Cu(111) (clean surface), pentakis(dimethylamido)tantalum adsorbed on a full inhibitor layer of aniline (bound by aniline → C6H6N* + ½ H2; 5.4 per nm²), 1.48 nm² cell
functional: optB88-vdW//r²SCAN+rVV10
remark: not checked against measurements
energy change on adsorption of the intact molecule (negative if bound): -0.86 eV

W(110) (clean surface), reaction Mo(cht)(CO)3 → C10H7MoO3* + H* (by C-H scission; Mo(cht)(CO)3 = tricarbonyl(cycloheptatriene)molybdenum) at a full inhibitor layer of butylphosphonic acid (bound by BuPO3H2 → PC4H10O3* + ½ H2; 5.4 per nm²), 1.48 nm² cell, gas at 10 Pa
functional: transition-state theory on rev-vdW-DF2//r²SCAN+rVV10
remark: not checked against measurements; a surface atom is drawn up, over an unknown barrier; from a constrained structure, not a true saddle; the final products' energy is unknown; the inhibitors move aside, over an unknown barrier; with estimated vibrations
log10(r_net / s⁻¹) per site at 150 °C, competing reactions neglected: -113.4
log10(r_net / s⁻¹) per site at 250 °C, competing reactions neglected: -92.6
log10(r_net / s⁻¹) per site at 350 °C, competing reactions neglected: -78.5